compound & case & theory & remark & result \\
\hline
bare Ru(0001) surface & one impact of a neutral 75 eV Ar atom, incident along the normal, aimed at a point 0.1 Å from the highest Ru atom, on a line that passes 0.10 Å from Ru at the top and 1.48 Å from Ru 2.0 Å below the top, slab at 0 K, depths below the host's highest atom, negative above it & r2SCAN molecular dynamics & one trajectory, not a mean & instantaneous projectile kinetic energy (t = 22.7 fs) 13.96 eV; instantaneous projectile kinetic energy (t = 29.4 fs) 17.69 eV; instantaneous projectile kinetic energy (t = 36.4 fs) 18.35 eV; instantaneous projectile kinetic energy (t = 43.3 fs) 18.46 eV; instantaneous projectile kinetic energy (t = 50.2 fs) 18.46 eV \\
siloxane-terminated bare α-quartz SiO2(0001) & one impact of a neutral 50 eV Ar atom, incident along the normal, on a line that passes 1.66 Å from O at the top and 1.59 Å from O 0.2 Å below the top, slab at 0 K, depths below the host's highest atom, negative above it & r2SCAN molecular dynamics & the total energy wasn't well conserved; one trajectory, not a mean & instantaneous projectile kinetic energy (t = 0.8 fs) 50.02 eV; instantaneous projectile kinetic energy (t = 5 fs) 49.82 eV; instantaneous projectile kinetic energy (t = 9.2 fs) 48.50 eV; instantaneous projectile kinetic energy (t = 13.5 fs) 43.54 eV; instantaneous projectile kinetic energy (t = 18.2 fs) 35.56 eV; instantaneous projectile kinetic energy (t = 23.3 fs) 32.81 eV \\
bare monoclinic HfO2(-111) & one impact of a neutral 25 eV He atom, incident along the normal, on a line that passes 0.80 Å from O 1.2 Å below the top and 1.59 Å from Hf 1.2 Å below the top, slab at 0 K, depths below the host's highest atom, negative above it & r2SCAN molecular dynamics & the total energy wasn't well conserved; one trajectory, not a mean & instantaneous projectile kinetic energy (t = 0.4 fs) 25.00 eV; instantaneous projectile kinetic energy (t = 2.2 fs) 24.96 eV; instantaneous projectile kinetic energy (t = 4.1 fs) 24.66 eV; instantaneous projectile kinetic energy (t = 6 fs) 22.58 eV; instantaneous projectile kinetic energy (t = 8.1 fs) 15.22 eV; instantaneous projectile kinetic energy (t = 10.7 fs) 13.92 eV \\
reconstructed β-Si3N4(0001) surface, free of adsorbates & one impact of a neutral 25 eV Ar atom, incident along the normal, on a line that passes 1.78 Å from N 0.8 Å below the top and 0.46 Å from Si 1.9 Å below the top, slab at 0 K, depths below the host's highest atom, negative above it & r2SCAN molecular dynamics & one trajectory, not a mean & instantaneous projectile kinetic energy (t = 42.3 fs) 2.42 eV; instantaneous projectile kinetic energy (t = 58.6 fs) 3.18 eV; instantaneous projectile kinetic energy (t = 74.4 fs) 3.32 eV; instantaneous projectile kinetic energy (t = 89.1 fs) 3.92 eV; instantaneous projectile kinetic energy (t = 117 fs) 4.26 eV; instantaneous projectile kinetic energy (t = 130.8 fs) 4.26 eV \\